Computed values

crystal & symmetry & system & theory & remark & result \\
\hline
ZrAu$_{2}$Zn & Pmmn, orthorhombic & - & r²SCAN & - & V$_{zz}$ at the Au nucleus 2.33 ×10²¹ V/m²; η$_{Q}$(Au) 0.28 \\
rubidium calcium tribromide & Pnma, orthorhombic & valence-band holes & r2SCAN + spin-orbit coupling & - & peak τ-scaled power factor σS²/τ at 300 K 6.5 ×10¹⁰ W/(m K² s); peak τ-scaled power factor σS²/τ at 600 K 9.6 ×10¹⁰ W/(m K² s); peak τ-scaled power factor σS²/τ at 900 K 11 ×10¹⁰ W/(m K² s) \\
La$_{2}$YPt$_{2}$AgIn$_{3}$ & Amm2, orthorhombic & - & r²SCAN & - & V$_{zz}$ at the Pt nucleus 42.3 ×10²¹ V/m²; η$_{Q}$(Pt) 0.03 \\
Co3FeO8 & Cc & - & r2SCAN+U & - & rms atomic displacement of cobalt per Cartesian direction at 0 K 0.034 Å; rms atomic displacement of iron per Cartesian direction at 0 K 0.038 Å; rms atomic displacement of oxygen per Cartesian direction at 0 K 0.052 Å \\
Al4AuIrY2 & Amm2 & - & r²SCAN & - & V$_{zz}$ at the Ir nucleus 9.98 ×10²¹ V/m²; η$_{Q}$(Ir) 0.02; Ir quadrupolar coupling magnitude 197 MHz; position of the highest-frequency peak in the iridium NQR spectrum 98.4 MHz; V$_{zz}$ at the Au nucleus 16.6 ×10²¹ V/m²; η$_{Q}$(Au) 0.25 \\
Ac$_{2}$Br$_{5}$ & P2$_{1}$/m, monoclinic & - & r2SCAN+rVV10 & - & atomic volume 35 Å3/atom \\
LaCu$_{2}$PuO$_{2}$Se$_{2}$ & P4mm, tetragonal & - & r²SCAN & - & VBM offset between the two spin channels 0.73 eV; E$_{CBM}$(opposite spin) − E$_{CBM}$ 0.86 eV \\
BaAu$_{4}$SnSb$_{2}$ & P4/mmm, tetragonal & - & r2SCAN+rVV10 & - & Au quadrupolar coupling magnitude 169 MHz; position of the highest-frequency peak in the gold NQR spectrum 95.4 MHz \\
MnZrSe$_{3}$ & P2$_{1}$/m, monoclinic & - & r2SCAN + spin-orbit coupling & - & anisotropy constant K 0.053 MJ/m³; magnetocrystalline anisotropy energy 0.039 meV per magnetic atom \\
VRuIr & Cmcm & 193Ir Mössbauer spectrum & r²SCAN & - & ΔE$_{Q}$(Ir) 1.16 mm/s; V$_{zz}$ at the Ir nucleus 7.32 ×10²¹ V/m²; η$_{Q}$(Ir) 0.42 \\
MnNi3Ga2 & P4/mmm & - & r2SCAN + spin-orbit coupling & - & anisotropy constant K -0.50 MJ/m³; magnetocrystalline anisotropy energy -0.22 meV per magnetic atom \\
Sn$_{7}$GeO$_{16}$ & Immm, orthorhombic & Sb dopant on a Sn site (SbSn), Wyck. 2a, frac. coords. 0 0 0, most defect-favoring growth limit & r2SCAN with HSE06 band edges & further charges may be stable & formation energy at the VBM for charge state 0 0.04 eV \\
rhombohedral perovskite lanthanum aluminum oxide & - & H–H defect pair ($\mathrm{H_{i}}$–$\mathrm{H_{i}}$) & HSE06 & - & E(0/2+) - E$_{VBM}$ 3.37 eV; E$_{CBM}$ - E(0/2+) 2.10 eV; E(2-/0) - E$_{VBM}$ 5.40 eV; E$_{CBM}$ - E(2-/0) 0.06 eV \\
Y$_{3}$BiO$_{3}$ & C2/m, monoclinic & C dopant on a Bi site (CBi), in the growth limit that most favours this defect & r2SCAN with HSE06 band edges & further charges may be stable & formation energy at the VBM for charge state -1 0.38 eV \\
C$_{22}$H$_{30}$CdCl$_{2}$N$_{10}$O$_{6}$S$_{2}$ & P$\bar{1}$, triclinic & - & r2SCAN+rVV10 shifted to the HSE06 gap & - & V-number 4.6 \\
yttrium trifluoride & P6$_{3}$/m, hexagonal & Cu in an interstitial position ($\mathrm{Cu_{i}}$) & r2SCAN with HSE06 band edges & further charges may be stable & E(2+/3+) - E$_{VBM}$ 1.18 eV \\
Si$_{3}$Ge(112) [P$\bar{4}$m2] [diamond structure (110)] grown on NbRuSb(110) [F$\bar{4}$3m] & - & - & r2SCAN+rVV10 & - & interfacial dipole 1.01 eV \\
CaCoSi$_{2}$ & R$\bar{3}$m, rhombohedral & - & r²SCAN & - & spin wave stiffness D 1340 meV Å²; exchange stiffness constant 6.7 pJ/m \\
1T-platinum(IV) sulfide & P$\bar{3}$m1, trigonal & Br dopant on a S site (BrS) & HSE06 & - & E(0/+) - E$_{VBM}$ 0.73 eV; donor ionization energy (0/+) 0.50 eV \\
Tl2Fe3S4 & Ibam & - & r2SCAN shifted to the HSE06 gap & - & long-wavelength refractive index 2.85; ε$_{inf}$ 8.12; n at 589 nm 3.21; optical birefringence (λ → ∞) 0.224; birefringence (λ = 589 nm) 0.503; photon energy hν at the 1 per micron onset of direct absorption 1.78 eV \\
Sm2CoScO6 & P21/c & O vacancy, site 4e at 0.33 0.03 0.24 & r2SCAN with HSE06 band edges & further charges may be stable & number of unpaired electrons (q = +2) 2 \\
CoRh$_{6}$Ga & C2/m, monoclinic & - & r2SCAN + spin-orbit coupling & - & Co orbital moment for magnetization along [0.85 0 1] 0.091 μB \\
double perovskite Sm$_{2}$MgIrO$_{6}$ & - & 193Ir Mössbauer spectroscopy & r²SCAN & - & ΔE$_{Q}$(Ir) -4.58 mm/s; V$_{zz}$ at the Ir nucleus -29.5 ×10²¹ V/m²; η$_{Q}$(Ir) 0.23 \\
W2TeSeS2 & No. 156 & - & r2SCAN+rVV10 & - & D(E$_{F}$) 0.05 per eV per atom; band value of the electronic specific heat coefficient 0.72 mJ/(mol K²) \\